Compound  Symmetry  System  Functional  Result
SrMg2Rh  Cmcm, no. 63  lithium substituting for magnesium (Li_Mg), 1 of 16 replaced  PET-OMat-S (machine-learned potential)  energy of substitution 0.35 eV
CoPd5HfGe4  Amm2, no. 38  -  HISS  volume 15.1 Å3/atom